DFT results

At the optB88-vdW//rev-vdW-DF2 level, HCOO on Rh(111) with 3.0 preadsorbed CH2CHCH2 per nm² (1.01 nm² surface supercell) (remark: the same calculation in rev-vdW-DF2 missed its lab check on clean surfaces) shows a formation energy (against H2O(g), CH4(g) and H2(g)) of 0.89 eV and a change in adsorption energy from the clean surface (positive if weaker) of -0.09 eV.

According to RPBE//rev-vdW-DF2, adsorbed C2 on Co/Si-terminated CoSi(100) (remark: the same calculation in rev-vdW-DF2 missed its lab check) has a formation energy (against CH4(g) and H2(g)) of 4.53 eV.

According to optB88-vdW//rev-vdW-DF2, Ti(CH3)2Cp adsorbed on Al-terminated Al3Ti(110) (remark: the same calculation in rev-vdW-DF2 missed its lab check) has a formation energy (against Ti(s), CH4(g) and H2(g)) of 5.11 eV.

According to rev-vdW-DF2, SiHCH3 adsorbed on the Si-terminated (10-11) surface of hexagonal MoSi2 (remark: this method missed its lab check) has a formation energy (against CH4(g), SiH4(g) and H2(g)) of -0.69 eV.